Ge (space group Fd-3m), Zn on Ge's site at the perfect screw dislocation, Burgers vector 1/2⟨110⟩, line along ⟨110⟩, core structure: glide set, reconstructed with a double period, one defect per 16.1 Å of line
functional: r2SCAN
distance from Zn to its nearest atom (in the bulk, charge -2): 2.38 Å
Löwdin charge of Zn (in the bulk, charge -2): 1.28 e